| Compound | Symmetry | Case | Functional | Remark | Result |
|---|---|---|---|---|---|
| (CH₃)₃CNH₂/Mo(111) | - | - | RPBE//rev-vdW-DF2 | the same calculation in rev-vdW-DF2 missed its lab check | adsorption energy (negative if bound) -0.59 eV; formation energy (against CH4(g), NH3(g) and H2(g)) 2.74 eV |
| monoclinic Hf₀.₅Zr₀.₅O₂ (P21/c) | - | in-plane cell vectors of the polar phase's (111) plane scaled by 0% biaxial strain, own orientation of lowest energy, one special quasi-random Hf₁₆Zr₁₆O₆₄ cell | DFT (PBEsol) | not checked against measurements; the monoclinic phase is strongly distorted | energy relative to the polar Pca21 film 36.9 meV per formula unit |
| oxygen atom bound to the bare copper(110) surface | - | surface coverage 0.93 /nm² | RPBE | the same calculation in r2SCAN+rVV10 missed its lab check | adsorption energy (negative if bound) -4.06 eV; adsorption energy (against half a free O2 molecule) -1.16 eV |
| aqueous Sn-O scission with HF as the etching species (Sn(OH)₃-OSn(OH)₃ cluster for SnO₂) | - | 1 M etchant, 2 extra explicit solvent waters, competing path to the lowest found, bond from metal to incoming group forms first | ωB97M-V/SMD//B3LYP-D4 | this method missed its lab check; the metal has fewer neighbors than in many solids, so may react far more easily than its film; the metal may hold too few waters; ωB97M-V's barriers on metals are below measured ones; forms with a further bridge, which can be much lower, were left out | Gibbs energy barrier at 25 °C (largest rise from the reactants or any minimum reached first) 52.3 kJ/mol |
| amorphous InGaZnO_x (In/Ga/Zn molar ratio 1/2/1) | - | In atom (bonded to 5 O; 3.27 Å from the defect) at an O vacancy holding two H (charge +2; as one H on metal and a hydroxyl; the missing O was bonded to 1 In, 2 Ga and 1 Zn; nearest metals Zn at 1.8 Å, In at 2.0 Å, Ga at 2.4 Å, Ga at 2.8 Å and Ga at 3.2 Å) | r2SCAN meta-GGA | such values missed their lab check, which had only other elements; a learned potential made the glass; includes a lasting rearrangement of the glass | quadrupole coupling C_Q of ¹¹⁵In 165 MHz; field-gradient asymmetry η 0.80 |
| the gas-phase abstraction Ru(C6H6)(chd) + CH3 → Ru(cyclo[CH2CHCHCHCHCH])(C6H6) + CH4 | - | chd: 1,3-cyclohexadiene | transition-state theory with Eckart tunneling on ωB97M-V//ωB97X-D3(BJ) | not checked against measurements | log10 of the rate constant in cm³ molecule⁻¹ s⁻¹ (100 °C, high-pressure limit) -18.1; log10 of the rate constant in cm³ molecule⁻¹ s⁻¹ (200 °C, high-pressure limit) -17.3; log10 of the rate constant in cm³ molecule⁻¹ s⁻¹ (300 °C, high-pressure limit) -16.6; log10 of the rate constant in cm³ molecule⁻¹ s⁻¹ (400 °C, high-pressure limit) -16.1 |
| amorphous In-Zn oxide (In:Zn = 1:3) | - | Zn atom (bonded to 4 O; 3.81 Å from the defect) at interstitial H (charge -1; as H on metal; nearest metals Zn at 1.7 Å, Zn at 1.7 Å, Zn at 2.6 Å, Zn at 2.6 Å and Zn at 2.7 Å) | LAK on r²SCAN geometries | such values missed their lab check; a learned potential made the glass; usually not the lowest form at this charge | quadrupole coupling C_Q of ⁶⁷Zn 22.1 MHz |
| dinickel silicide (Ni₂Si) | Pnma | off-center O_Si | r²SCAN + defect scattering theory | not checked against measurements | residual resistivity in the dilute limit (averaged over directions) 29.6 μΩ cm per at.%; residual resistivity in the dilute limit (along a) 28.8 μΩ cm per at.%; residual resistivity in the dilute limit (along b) 27.1 μΩ cm per at.%; residual resistivity in the dilute limit (along c) 33.0 μΩ cm per at.% |
| amorphous InGaZnO_x (In/Ga/Zn molar ratio 1/3/6) | - | O atom (neighbours Ga at 1.84 Å (which has 4 O), Ga at 1.88 Å (4 O), Zn at 1.98 Å (4 O); 3.63 Å from the defect) at an O vacancy (charge 0; the missing O was bonded to 2 Ga and 1 Zn; nearest metals Ga at 1.3 Å, Ga at 1.3 Å, Zn at 3.0 Å, Zn at 3.0 Å and Zn at 3.5 Å), 1 eV broadening applied, energy calibrant: measured ZnO peak | r²SCAN with a full core hole | not checked against measurements; a learned potential made the glass; includes a lasting rearrangement of the glass | peak cross-section of the O K-edge absorption (1st of 3 peaks) 1.12 Mb; peak cross-section of the O K-edge absorption (2nd of 3 peaks) 1.06 Mb; peak cross-section of the O K-edge absorption (3rd of 3 peaks) 0.47 Mb |
| HfO₂ in the tetragonal P42/nmc structure with Mn replacing 3.12% of the cations, charge-balanced by vacancies on 1.56% of the O sites | - | fully relaxed, single Hf₃₁MnO₆₃ SQS | DFT (PBEsol) | not checked against measurements | calculated band gap (counting any defect levels) 1.9 eV |
| one N atom replacing one O atom in amorphous In-Ga-Zn oxide (In:Ga:Zn atomic ratio 1:1:2) | - | original O-site coordination: 1 Zn + 3 In at 1.97, 2.12, 2.17 and 2.30 Å, respectively | DD-PBE0 | a learned potential made the glass; not checked against measurements, and a related check on crystals missed; a single hole may be bound too weakly; one site in one model | transition level below conduction band (+1/0) 1.27 eV; transition level below conduction band (0/-1) 1.55 eV; transition level above valence band (+1/0) 2.18 eV; transition level above valence band (0/-1) 1.90 eV |
| indium phosphide (InP) | - | In-site Au (Au(In)), N↑ − N↓ equivalent to 3 μB at q = +1 and 2 μB at q = 0 | DD-r²SCAN + one-dimensional multiphonon theory with HSE06 coupling | the spin is unsure; such values missed their lab check badly, and real capture can be far faster | direct multiphonon capture cross-section at 300 K (hole capture at charge 0) 3.8e-14 cm² |
| stack of monoclinic HfO2(010) between TiN(001) electrodes | - | at interface 1 | HSE06 hybrid DFT | one small model of the interface; this method failed its lab check on electron barriers | hole barrier from the Fermi level to the oxide's VBM 4.67 eV |
| dried a-SiO₂ with strained, exposed Si sites and 1.4 free OH/nm² | - | reaction RuO4 → RuO3* + O* (opening one of the surface's Si-O bonds), supercell area 1.45 nm², p_gas = 10 Pa | transition-state theory on rev-vdW-DF2//r²SCAN+rVV10 | this method missed its lab check on sticking probabilities; a higher saddle may lie on the way; an unconfirmed saddle; one patch of a glass that a learned potential made; the product can fall back, so it assumes a further step that takes 1 s; the slab has a lower form; with estimated vibrations | log10 of the net rate per site in s⁻¹, ignoring competing reactions (150 °C) -12.8; log10 of the net rate per site in s⁻¹, ignoring competing reactions (250 °C) -12.8; log10 of the net rate per site in s⁻¹, ignoring competing reactions (350 °C) -12.8; log10 of the net rate per site in s⁻¹, ignoring competing reactions (450 °C) -12.8 |
| decomposition of adsorbed Rh(CH₃)Cl₂ to adsorbed RhCl₂ and adsorbed CH₃ on the Rh(111) surface | - | - | harmonic transition-state theory on r²SCAN+rVV10//rev-vdW-DF2 | the same calculation in rev-vdW-DF2 missed its lab check on barriers; the slab's lower magnetic state isn't used | log10 of the forward rate constant in s⁻¹ (200 °C) 8.8; log10 of the forward rate constant in s⁻¹ (300 °C) 9.4; log10 of the forward rate constant in s⁻¹ (400 °C) 9.7; log10 of the backward rate constant in s⁻¹ (300 °C, per site at unit coverages) 7.6 |
| amorphous InGaZnO4 of low density (5.53 g/cm³) | - | O atom (bonded to 2 In and 1 Ga; 3.03 Å from the defect) at interstitial H (charge -1; as a hydroxyl; nearest metals Zn at 2.4 Å, In at 2.5 Å, In at 2.5 Å, In at 2.6 Å and Ga at 2.9 Å) | LAK on r²SCAN geometries | such values missed their lab check; a learned potential made the glass; it may ionize in a larger cell; metals trap two of the electrons, and in HSE06 such forms are almost never as stable as charge +1 | quadrupole coupling C_Q of ¹⁷O 6.38 MHz |
| Al-terminated Al₃Ti(110) with an adlayer of I atoms | - | supercell area of 1.4 nm² | optB88-vdW//rev-vdW-DF2 | not checked against measurements | mean formation energy per adsorbate (0.7 per nm², against I2(g)) -1.62 eV; mean formation energy per adsorbate (2.1 per nm², against I2(g)) -1.64 eV; mean formation energy per adsorbate (2.9 per nm², against I2(g)) -1.65 eV; mean formation energy per adsorbate (3.6 per nm², against I2(g)) -1.65 eV; mean formation energy per adsorbate (4.3 per nm², against I2(g)) -1.66 eV; mean formation energy per adsorbate (5.0 per nm², against I2(g)) -1.59 eV |
| wz-AlN:Be,Ge with 25% Be and 25% Ge as percentages of all cation sites | - | zero pressure, one Al₂₄Be₁₂Ge₁₂N₄₈ SQS, single-domain state | HSE06 hybrid DFT | the same calculation in r2SCAN+rVV10 missed its lab check | piezoelectric constant d33 3.1 pm/V; piezoelectric constant d31 -1.2 pm/V; piezoelectric constant d15 -1.6 pm/V; piezoelectric constant d33,f of a clamped film (along c) 2.46 pm/V |
| 4H-SiC | P63mc | interstitial Rh, net spin 1 μB at charge 0 and 0 μB at charge -1 | HISS | - | mass-weighted displacement ΔQ between the charge states (0/-1) 3.91 amu^½ Å; largest displacement of an atom between the charge states (0/-1) 0.37 Å |
| clean (110) surface of RuAl | - | C atom (bonded to 2 H, N and C) of intact adsorbed HNEtMe, at a coverage of 1.00/nm² | RPBE ΔSCF on r²SCAN+rVV10 geometries | its lab check passed, but had no case like this | core-level C 1s binding energy (from the Fermi level, calibrated to one measured line) 286.17 eV |
| GaPtSc | Pnma | r2SCAN-relaxed structure, b < a < c | DFT (PBEsol) | - | product ρλ of resistivity and mean free path (constant mean free path, along a) 9.47 ×10⁻¹⁶ Ω m²; product ρλ of resistivity and mean free path (constant mean free path, along b) 13.1 ×10⁻¹⁶ Ω m²; product ρλ of resistivity and mean free path (constant mean free path, along c) 23.3 ×10⁻¹⁶ Ω m²; product ρλ of resistivity and mean free path (constant mean free path, from the conductivity's mean over directions) 13.4 ×10⁻¹⁶ Ω m² |
| amorphous InGaZnO₄ with one added Na atom | - | charge +1, Fermi level at the gap centre, ⟨lowest-energy site⟩ averaged over the simulation cells | DD-PBE0 on r²SCAN geometries | not checked against measurements; a learned potential made the glass | solution energy (against a free Na atom) -3.92 eV |
| Ga₃Rh | Cmcm | r2SCAN-optimized geometry with lattice parameters a < c < b | HSE06 + Boltzmann transport with a constant relaxation time | the same calculation in r2SCAN missed its lab check on Hall coefficients for a constant mean free path | ordinary weak-field Hall coefficient at 295 K (negative if electron-like) (field along a) 4.11 ×10⁻¹⁰ m³/C; ordinary weak-field Hall coefficient at 295 K (negative if electron-like) (field along b) 2.63 ×10⁻¹⁰ m³/C; ordinary weak-field Hall coefficient at 295 K (negative if electron-like) (field along c) 1.49 ×10⁻¹⁰ m³/C; ordinary weak-field Hall coefficient at 295 K (negative if electron-like) (averaged over directions) 2.75 ×10⁻¹⁰ m³/C |
| gas-phase dissociation SiPhF2⁻ → SiF2 + Ph⁻ | - | - | ωB97M-V//ωB97X-D3(BJ) | not checked against measurements | dissociation energy at 0 K 2.89 eV |